DFT results

At the GGA-PBEsol level, Mg2CaZnO4 (space group No. 25) (remark: doubtful: the cell and its end members may not have kept one structure) shows an energy of mixing from MgZnO2 and MgCaO2 in the Pmmn structure of 27.04 meV/atom.